Computed values

Crystal & Space group & Case & Method & Remark & Result \\
\hline
o-HfO$_2$ & Pca2$_1$ & nitrogen replacing oxygen next to tantalum replacing hafnium, charge +1, spin 1/2, on the O site with 3 Hf at a mean 2.10 Å, about C1 symmetry, nucleus: Ta with 1 N at 2.00 Å and 6 O at 2.02 to 2.15 Å, part of the defect, 2.0 Å from the atom with the most spin & PBEsol on HSE06 geometries & transition-metal guests' couplings missed their lab check; the electron may be partly the host's own; the isotropic part lacks core polarization & dipolar hyperfine coupling constant of ¹⁸¹Ta (T in A∥ = a$_{iso}$ + 2T) 2.12 MHz \\
NH$_2$/NH-terminated β-Si$_3$N$_4$(0001) (6.0 and 6.0 nm⁻², respectively) & - & etch step (*N)2(*NH)Si(NH2) + HF(g) + MeOH(g) → (*N)2(*NH)SiF + CH3OH(g) + NH3(g) (HF replacing NH2, with MeOH as the proton's relay), 1.50 nm^2 surface supercell & r2SCAN+rVV10 & not checked against measurements & E$_{rxn}$, isolated reactants to isolated products -1.04 eV; reaction energy from the separated reactants to the adsorbed products, before desorption -1.88 eV; E$_{des}$,total (both gaseous products) 0.84 eV \\
non-crystalline In–Ga–Zn oxide with [In]:[Ga]:[Zn] = 3:2:1 & - & In atom (bonded to 5 O at 2.11 to 2.21 Å), defect-free, melt-quenched sample 4 & DFT (r2SCAN) & such values missed their lab check, which had only other elements; a learned potential made the glass; the sign means little, as η is near 1 & nuclear quadrupole interaction constant C_Q(¹¹⁵In) 122 MHz; quadrupole asymmetry parameter η 0.91 \\
ordered Hf$_{0.5}$Zr$_{0.5}$O$_2$ & Pc & lanthanum replacing zirconium next to an interstitial hydrogen atom, polar orthorhombic phase, Hf and Zr in alternate (001) planes, charge -2, C1 symmetry, local vibrational mode: the 2nd highest of 3 & HSE06 at r2SCAN's lattice & - & ω$_{harm}$ (96-site cell, 1 k-point) 1195 cm^-1 \\
diamond cubic Si & Fd-3m & Au on Si's site next to interstitial O, net spin 0 μB at charge +1 and 1 μB at charge 0 & DFT (r2SCAN) & this method missed its lab check & E(+/0) - E$_{VBM}$ 0.14 eV; E$_{CBM}$ - E(+/0) 0.64 eV \\
cyclo[CH(SiH)CHCHCHCH]* -> cyclo[CH(Si)CHCHCHCH]* + H* on Si-terminated Mo$_5$Si$_3$(110) & - & - & r2SCAN+rVV10//rev-vdW-DF2 & the same calculation in rev-vdW-DF2 missed its lab check & forward activation barrier from the adsorbed reactant 0.46 eV \\
single interstitial Ga atom in a-La$_2$Si$_2$O$_7$ & - & for q = 0, averaged over cells with only the lowest-energy site of each counted & r2SCAN+rVV10 on r2SCAN geometries & not checked against measurements; a learned potential made the glass & insertion energy relative to bulk Ga 1.65 eV; formation energy with μ_Ga set to the energy of an isolated Ga atom -1.39 eV \\
decomposition of surface-bound SiH$_4$ to surface-bound SiH$_3$ and H on Ru(10-15) with 8.9 coadsorbed O atoms per nm² & - & cell cross-section 1.35 nm^2 & rev-vdW-DF2 & the layer rearranges into a higher form than its reference, and a lower one may exist; the search may have missed a lower arrangement of the layer; the saddle is mainly another motion than the bond's breaking & silicon-hydrogen distance in the activated complex (bond being broken) 1.55 Å; imaginary frequency of the transition state (magnitude, rigid slab) 62 cm^-1; net Bader charge on the adsorbate in the activated complex 0.17 e; ΔZPE‡ (forward) 0.04 eV \\